| Formula | Case | Theory | Remark | Mixing enthalpy ΔH_mix with respect to TiCrCl₆ and TiCrBr₆ in the same 2D structure [meV/atom] |
|---|---|---|---|---|
| TiCrBr₂Cl₄ | two-dimensional crystal | PET-OMat-S (machine-learned potential) | doubtful: the cell and its end members may not have kept one structure | 0.822 |
| TiCrBr₃Cl₃ | two-dimensional crystal | PET-OMat-S (machine-learned potential) | doubtful: the cell and its end members may not have kept one structure | 1.694 |